First-principles data

We ran DFT (PBEsol) on monoclinic B4 Mo3 V1 (space group No. 6) and found that its D(E) averaged from about 0.4 eV below to about 0.4 eV above EF is 0.506 states/eV per atom. We ran DFT (PBEsol) on monoclinic Cr1 Mn3 Nb2 Ru6 (space group No. 12) and found that its D(E) averaged from about 0.4 eV below to about 0.4 eV above EF is 0.848 states/eV per atom, its spin polarization near the Fermi level is 52.00 %, its largest atomic spin magnetic moment is 3.204 μB and its formation energy referenced to the P4/mmm phases of NbMnRu2 and CrMnRu2 is 17.46 meV per atom. We ran DFT (r2SCAN) on tetragonal Mg1 Pt6 Ti1 (space group No. 123) and found that its D(E) averaged from about 0.4 eV below to about 0.4 eV above EF is 0.561 states/eV per atom. We ran optB88-vdW on Mn substituting for Ta in TaCo2 (space group Fd-3m) (25% Mn) and found that its D(E) averaged from about 0.4 eV below to about 0.4 eV above EF is 1.369 states/eV per atom, its spin polarization near the Fermi level is -19.28 %, its total spin magnetic moment of the cell is 6.42 μB and its largest atomic spin magnetic moment is 2.959 μB. We ran DFT (PBEsol) on a neutral hafnium monovacancy (v(Hf)) (next to 12 Fe, 1 Hf and 3 V) in rhombohedral Fe8 Hf3 V1 (space group No. 160) (36-atom supercell) (remark: doubtful) and found that its D(E) averaged from about 0.4 eV below to about 0.4 eV above EF is 1.005 states/eV per atom, its spin polarization near the Fermi level is -7.28 %, its total spin magnetic moment of the cell is 32.48 μB and its largest atomic spin magnetic moment is 1.769 μB. We ran optPBE-vdW on nickel on the cobalt site (Ni(Co)) in monoclinic Co2 La3 Sn7 (space group No. 10) (1 in every 4 substituted) and found that its D(E) averaged from about 0.4 eV below to about 0.4 eV above EF is 0.650 states/eV per atom. When tantalum on the Cm site (Ta(Cm)) in cubic CmO2 (space group No. 225) (1 in every 8 substituted) is calculated with DFT (PBEsol) (remark: doubtful), the D(E) averaged from about 0.4 eV below to about 0.4 eV above EF is 0.535 states/eV per atom and the spin polarization near the Fermi level is 100 %. We ran DFT (r2SCAN) on cobalt on the nickel site (Co(Ni)) (next to 8 Ni and 4 V) in tetragonal Ni5 V4 (space group No. 139) (1 in every 15 substituted) and found that its D(E) averaged from about 0.4 eV below to about 0.4 eV above EF is 1.164 states/eV per atom.